Relaxed structures from a DFT study of the aqueous cleavage of the Zn-Se bond of Zn(OH)(H2O)2-SeH (a cluster model of ZnSe) by OH⁻; 3 further explicit waters, hydrolysis

They can include metastable forms and fragments. Learned potentials proposed many of the starting structures.

The reactants' complex (13 H, 7 O, 1 Se and 1 Zn atoms, charge -1, singlet), relaxed in B3LYP-D4 in a continuum of water:
22
pbc="F F F"
O -0.524 0.899 -0.948
Zn 1.416 0.559 -0.778
O -0.374 -2.359 0.841
O -1.779 1.522 1.293
Se 2.803 1.495 -2.562
O 2.066 0.672 1.065
O -2.086 -1.228 -0.996
O 1.522 -1.567 -0.86
O 0.052 -0.228 2.518
H -0.698 1.499 -1.687
H -0.253 -1.636 1.51
H -1.102 -2.033 0.259
H 1.298 -1.917 -1.736
H -1.3 1.364 0.422
H 1.679 1.72 -3.487
H 2.297 1.583 1.294
H -2.952 -0.935 -0.676
H -1.518 -0.395 -1.023
H -1.569 2.436 1.537
H 0.841 -1.95 -0.231
H 0.851 0.129 2.016
H -0.67 0.373 2.228

The products' complex (13 H, 7 O, 1 Se and 1 Zn atoms, charge -1, singlet), relaxed in B3LYP-D4 in a continuum of water:
22
pbc="F F F"
O 1.409 -2.383 -0.985
Zn 1.002 -0.509 -1.057
O 1.608 1.035 -2.037
O 1.163 0.293 0.878
Se -1.42 -0.689 2.708
O -0.929 -3.011 0.17
O 0.575 2.727 -0.321
O -1.9 1.543 0.156
O -1.079 -0.62 -1.265
H 2.237 -2.551 -0.513
H -0.92 -2.591 1.052
H 1.265 1.034 -2.943
H 1.017 1.258 0.758
H 0.415 -0.015 1.458
H -0.748 -0.377 3.983
H 0.003 -2.893 -0.175
H 0.974 3.608 -0.309
H 0.989 2.218 -1.088
H -1.782 1.132 1.039
H -1.086 2.08 0.024
H -1.477 0.147 -0.77
H -1.315 -1.436 -0.764
